Calculated properties

r²SCAN shifted to the HSE06 gap predicts that Cu4BaS3 [Cmcm, No. 63] has a real part of the refractive index for E ∥ a at 589 nm of 3.31, a RI at 589 nm (along b) of 3.10 and a real part of the refractive index for E ∥ c at 589 nm of 3.04.